Calculated properties

Q: What does r2SCAN+rVV10 give for the reaction O-H* + Ru(EtCp)2 → O-Ru(EtCp)* + EtCpH (Ru(EtCp)2 = bis(ethylcyclopentadienyl)ruthenium) at a full inhibitor layer of butyltrihydroxysilane (bound by Si(nBu)(OH)3 → SiC4H11O3* + H*; 2.8 per nm²) on methyl-functionalized amorphous SiO$_2$ (model of SiOCH) with 2.8 Si-CH$_3$/nm² and 1.4 OH/nm² (1.45 nm² cell) (remark: not checked against measurements; a higher saddle may lie on the way; a lower path may exist; one patch of a glass that a learned potential made; the slab may have a lower form)?
A: The apparent activation energy relative to the separated reactants is 3.10 eV, the ΔE‡ (from the adsorbed state) is 3.89 eV and the ΔE$_{TS}$ = E$_{TS}$(with inhibitor) − E$_{TS}$(without inhibitor), best site on each surface is 1.92 eV.